Calculated properties

Task: estimate the PBEsol ΔSCF on r2SCAN+rVV10 geometries result for a Cl atom (in Cl2HSi; bonded to Si; accepting an H bond from O; one of 2 alike) of reacted SiHCl3 (split into Cl2HSi (on O) and Cl (on Ga)) on amorphous InGaZnO4 bearing 6.9 OH groups per square nanometer (surface coverage 0.86 nm⁻²) (remark: its lab check passed, but had no case like this; one small patch, and a learned potential made the glass; the surface is metastable, as it has a lower form; other products may be lower).
Answer: Cl 2p3/2 XPS peak position on a binding-energy scale zeroed at the adsorbate-free surface's vacuum level and calibrated with one measured line 205.22 eV

Q: What does RPBE ΔSCF on r2SCAN+rVV10 geometries give for a C atom (bonded to 3 H and C) of intact adsorbed Si(nPr)(OMe)3 on bare Cu(111) (coverage 0.67 per nm²) (remark: not checked against measurements; the hole is probably overscreened in this small cell)?
A: The core-level C 1s binding-energy shift (relative to C bonded to 3 H and C in gaseous Si(nPr)(OMe)3, after adding the adsorbate-free surface's work function) is -0.63 eV.

Task: estimate the DFT-HSE06 result for interstitial H near the interface of SiO2 on the polar faces of 4H-SiC (model 3) (5.0 Å into the 4H-SiC from interface 1, the Si face, (0001), of 4H-SiC against SiO2, bonded to 1 C + 1 Si at charge +1, bonded to 4 Si at charge -1) (remark: one site in one model).
Answer: net spin moment, q = 0 1 μB, IAO atomic charge of H for the defect in charge state 0 0.01 e and Hirshfeld spin on the main spin-bearing atom, H, q = 0 0.28 μB

Task: estimate the rev-vdW-DF2 on r2SCAN+rVV10 geometries result for one Ti atom on defect-free freestanding single-layer GaSe (remark: the same calculation in r2SCAN+rVV10 missed its lab check; the highest hop lies on one face, not in the crossing).
Answer: transition-state energy for penetration relative to the free atom -1.52 eV

Q: What does r2SCAN+rVV10 give for the P21/c monoclinic phase of Hf0.5Zr0.5O2 with Ba dopants at 3.12% of cation sites and charge-neutralizing O vacancies at 1.56% of sites (epitaxially strained to the (111) plane of the polar phase at +1% biaxial strain, in its own lowest-energy orientation, single Zr16Hf15BaO63 SQS)?
A: The mean Born dynamical charge of Ba is 2.90 e, the mean Born dynamical charge of Hf is 5.20 e, the mean Born dynamical charge of Zr is 5.26 e and the mean Born dynamical charge of O is -2.62 e.

Q: What does ωB97M-V//ωB97X-D3(BJ) give for the capture of a free electron by vapor-phase AlCl3(C2H4) with dissociation to AlCl3⁻ + C2H4 (remark: not checked against measurements)?
A: The thermochemical threshold at 0 K is -0.67 eV.

Task: estimate the scalar-relativistic MP2 result for an isolated Mo⁰–Tc⁰ atom pair (head-on impact, CM-frame energies, lowest electronic state obtained) (remark: not checked against measurements; less sure, as one determinant describes the pair poorly; far from CCSD(T), as second order isn't enough).
Answer: turning-point distance for a collision energy of 1 eV 1.518 Å

Task: estimate the rev-vdW-DF2//r2SCAN+rVV10 result for the reaction O-HfBr3* + H2O → O-HfBr2(OH)* + HBr (co-reactant's ligand exchange; following O-H* + HfBr4 → O-HfBr3* + HBr; the grafted Hf is bonded to one O and one OH of the surface) on α-cristobalite SiO2(101) with 4.9 single silanols per nm² (1.63 nm² cell) (remark: not checked against measurements).
Answer: E_ads of the unreacted molecule (negative = bound) -0.91 eV, net reaction energy including product desorption, from separated reactants to separated products 0.18 eV, ΔE_rxn from the separated reactants to the adsorbed products, prior to desorption 0.02 eV and E_des (product) 0.16 eV